First-principles data

- Fe2Al3Si (Fd-3m), Ga substituting for Fe, 1 in 8: rMS-RPBEl (remark: doubtful: the average over energy may be far from the value at the Fermi level itself, and can even change the other way) D(E) averaged from about 0.4 eV below to about 0.4 eV above EF 0.501 states/eV per atom
- ThBrCl (P2_1/m), selenium on the bromine site (Se_{Br}), on 1 of 8 sublattice sites: r2SCAN+D4+SOC D(E) averaged from about 0.4 eV below to about 0.4 eV above EF 0.434 states/eV per atom